1. Al2CoFe (I4/mmm): r2SCAN imaginary dielectric function ε2 (interband only) at 0.5 eV 14, imaginary dielectric function ε2 (interband only) at 0.75 eV 19, imaginary dielectric function ε2 (interband only) at 1 eV 23, imaginary dielectric function ε2 (interband only) at 1.25 eV 32, imaginary dielectric function ε2 (interband only) at 1.5 eV 26, imaginary dielectric function ε2 (interband only) at 2 eV 20
2. Tl4TeSe4 (C2/m): r2SCAN+rVV10 imaginary dielectric function ε2 (interband only) at 0.5 eV 0.34, imaginary dielectric function ε2 (interband only) at 0.75 eV 1.3, imaginary dielectric function ε2 (interband only) at 1 eV 2.8, imaginary dielectric function ε2 (interband only) at 1.25 eV 6.9, imaginary dielectric function ε2 (interband only) at 1.5 eV 15, imaginary dielectric function ε2 (interband only) at 2 eV 25
3. Pd4VTi5 (P4/mmm): r2SCAN imaginary dielectric function ε2 (interband only) at 0.5 eV 123, imaginary dielectric function ε2 (interband only) at 0.75 eV 60, imaginary dielectric function ε2 (interband only) at 1 eV 47, imaginary dielectric function ε2 (interband only) at 1.25 eV 31, imaginary dielectric function ε2 (interband only) at 1.5 eV 24, imaginary dielectric function ε2 (interband only) at 2 eV 16
4. NbV2C (Cmcm): r2SCAN imaginary dielectric function ε2 (interband only) at 0.5 eV 46, imaginary dielectric function ε2 (interband only) at 0.75 eV 40, imaginary dielectric function ε2 (interband only) at 1 eV 36, imaginary dielectric function ε2 (interband only) at 1.25 eV 34, imaginary dielectric function ε2 (interband only) at 1.5 eV 31, imaginary dielectric function ε2 (interband only) at 2 eV 24
5. Al5IrZr (P4/mmm): r2SCAN imaginary dielectric function ε2 (interband only) at 3 eV 13, imaginary dielectric function ε2 (interband only) at 5 eV 10
6. Mg2Pt3Ga (R-3m): r2SCAN imaginary dielectric function ε2 (interband only) at 3 eV 12, imaginary dielectric function ε2 (interband only) at 5 eV 7.3
7. Ni3Sc3Si (C2/m): r2SCAN imaginary dielectric function ε2 (interband only) at 0.5 eV 74, imaginary dielectric function ε2 (interband only) at 0.75 eV 49, imaginary dielectric function ε2 (interband only) at 1 eV 31, imaginary dielectric function ε2 (interband only) at 1.25 eV 31, imaginary dielectric function ε2 (interband only) at 1.5 eV 26, imaginary dielectric function ε2 (interband only) at 2 eV 18
8. Pt3PdSi4 (Pm): r2SCAN imaginary dielectric function ε2 (interband only) at 0.5 eV 34, imaginary dielectric function ε2 (interband only) at 0.75 eV 17, imaginary dielectric function ε2 (interband only) at 1 eV 14, imaginary dielectric function ε2 (interband only) at 1.25 eV 12, imaginary dielectric function ε2 (interband only) at 1.5 eV 11, imaginary dielectric function ε2 (interband only) at 2 eV 13
9. YbCu2Ge2 (I4/mmm): r2SCAN imaginary dielectric function ε2 (interband only) at 3 eV 11, imaginary dielectric function ε2 (interband only) at 5 eV 8.7
10. AlAu4Ba2Si3 (P-4m2): r2SCAN imaginary dielectric function ε2 (interband only) at 3 eV 9.9, imaginary dielectric function ε2 (interband only) at 5 eV 6.2
11. Ta2PtSe4S2 (C2/m): r2SCAN+rVV10 imaginary dielectric function ε2 (interband only) at 0.5 eV 5.8, imaginary dielectric function ε2 (interband only) at 0.75 eV 5.9, imaginary dielectric function ε2 (interband only) at 1 eV 3.1, imaginary dielectric function ε2 (interband only) at 1.25 eV 2.7, imaginary dielectric function ε2 (interband only) at 1.5 eV 4.5, imaginary dielectric function ε2 (interband only) at 2 eV 4.8
12. Ag2Ca4Ge (R-3m): r2SCAN imaginary dielectric function ε2 (interband only) at 3 eV 4.9, imaginary dielectric function ε2 (interband only) at 5 eV 4.8
13. Au3Ag (Cmmm): r2SCAN imaginary dielectric function ε2 (interband only) at 0.5 eV 26, imaginary dielectric function ε2 (interband only) at 0.75 eV 9.5, imaginary dielectric function ε2 (interband only) at 1 eV 3.3, imaginary dielectric function ε2 (interband only) at 1.25 eV 1.6, imaginary dielectric function ε2 (interband only) at 1.5 eV 0.91, imaginary dielectric function ε2 (interband only) at 2 eV 0.58
14. SrRuRhAs2 (I-4m2): r2SCAN imaginary dielectric function ε2 (interband only) at 0.5 eV 18, imaginary dielectric function ε2 (interband only) at 0.75 eV 9.6, imaginary dielectric function ε2 (interband only) at 1 eV 17, imaginary dielectric function ε2 (interband only) at 1.25 eV 16, imaginary dielectric function ε2 (interband only) at 1.5 eV 16, imaginary dielectric function ε2 (interband only) at 2 eV 16
15. Zr6MoZn (I4/mmm): r2SCAN imaginary dielectric function ε2 (interband only) at 0.5 eV 90, imaginary dielectric function ε2 (interband only) at 0.75 eV 66, imaginary dielectric function ε2 (interband only) at 1 eV 52, imaginary dielectric function ε2 (interband only) at 1.25 eV 44, imaginary dielectric function ε2 (interband only) at 1.5 eV 32, imaginary dielectric function ε2 (interband only) at 2 eV 22
16. SrNiPdAs2 (I-4m2): r2SCAN imaginary dielectric function ε2 (interband only) at 3 eV 7.8, imaginary dielectric function ε2 (interband only) at 5 eV 7.1